compound; symmetry; system; theory; remark; result
Rb2ThAu2Te4; C2/m; on the lattice of K2ThAu2Te4; hybrid DFT (HSE06); -; computed smallest direct gap 1.211 eV
SrGa3Si; I4mm; -; HISS; -; lowest optical phonon at the zone centre (negative if imaginary) 92.07 cm⁻¹
rhombohedral Ca2PdZn3; No. 166; -; DFT (PBEsol); -; "lowest optical phonon at the zone centre (negative if imaginary) 102.6 cm⁻¹; resistivity from phonons at 300 K (in the basal plane) 13.93 μΩ cm; resistivity from phonons at 300 K (along c) 16.69 μΩ cm; electron-phonon coupling constant λ 0.435; electrons' mean free path at 300 K 7.504 nm"
tetragonal MoNi3Zn2; No. 123; -; rev-vdW-DF2; -; energy of formation -0.19 eV/atom
trigonal C3Si2Ti; No. 156; -; DFT (PBEsol); -; "elastic constant C13 91.12 GPa; elastic constant C33 423.5 GPa; elastic constant C44 32.23 GPa; Poisson's ratio (Hill average) 0.322"
trigonal Hf2SSe5Zr; No. 156; at 0.5 GPa; r2SCAN+rVV10; -; computed smallest direct gap 1.220 eV
YInSc2Te2; P4mm; -; hybrid DFT (HSE06); -; volume 26.5 Å³/atom
W6IrAl; Pm-3; -; PET-OMat-S (machine-learned potential); -; lowest optical phonon at the zone centre (negative if imaginary) 98.62 cm⁻¹
rhombohedral FH4K5; No. 166; -; DFT (LDA); -; hole mass (harmonic mean over directions) 2.153 m_e
rhombohedral CaF6Si; No. 148; -; DFT (r2SCAN); -; volume 13.5 Å³/atom
MgO2; Pa-3; -1% biaxial strain in the (001) plane; PBEsol+D3(BJ); -; "lowest optical phonon at the zone centre (negative if imaginary) 214.0 cm⁻¹; mean electronic relative permittivity 3.055; long-wavelength refractive index (mean over directions) 1.748"
hexagonal AsLaPt; No. 194; -; SevenNet-0 (machine-learned potential); -; "elastic constant C44 20.24 GPa; Poisson's ratio (Hill average) 0.395; longitudinal speed of sound in a polycrystal 3.569 km/s; transverse speed of sound in a polycrystal 1.487 km/s; elastic Debye temperature 176.5 K"
cubic Al4Cu3Rh; No. 229; -; r2SCAN-L; doubtful: the cell and its end members may not have kept one structure; energy of mixing from RhAl and CuAl in the Pm-3m structure -52.97 meV/atom
In4As2NP; Cm; +3% uniaxial strain along [001]; DFT (PBEsol); -; "energy relative to the unstrained cell 4.638 meV/atom; uniaxial stress, positive in tension 2.102 GPa"
ZrTiPdPtSi2; I212121; -; r2SCAN+D3(BJ); -; energy of formation -0.92 eV/atom
trigonal HfPtS6Sn; No. 149; -; r2SCAN+rVV10; -; "lattice constant a 6.209 Å; lattice constant c 5.977 Å; density 5.697 g/cm³; mean distance to the nearest neighbour 2.442 Å; mean distance from S to its 3 nearest neighbours 2.510 Å"
rhombohedral BaRh2Sn; No. 166; -; DFT (r2SCAN); without LO-TO splitting; top optical phonon 210 cm-1
rhombohedral Al3CuGaInO8; No. 160; -; hybrid DFT (HSE06); -; lowest optical phonon at the zone centre (negative if imaginary) 109.4 cm⁻¹
cubic CoMn; No. 221; +3.6% biaxial strain parallel to (110); PBEsol+DMFT; -; "largest lasting moment of a d shell in the paramagnet 3.357 μB; largest instantaneous moment of a d shell 3.559 μB"
monoclinic Ge3Sr2Zn; No. 8; -; PET-OMat-S (machine-learned potential); -; volume 24.7 Å³/atom
cubic Al2OSc6; No. 225; -; HSE03; -; lowest optical phonon at the zone centre (negative if imaginary) 102.3 cm⁻¹
tetragonal Be4CsP3; No. 123; -; hybrid DFT (HSE06); -; computed band gap 1.50 eV
AlNbO4; I41md; +1.5% shear strain between [001] and [100]; DFT (r2SCAN); without LO-TO splitting; top optical phonon 866 cm-1
monoclinic Ge3La4Sn; No. 8; -; DFT (r2SCAN); -; "mean distance from Sn to its 9 nearest neighbours 3.199 Å; mean distance from Ge to its 9 nearest neighbours 3.172 Å"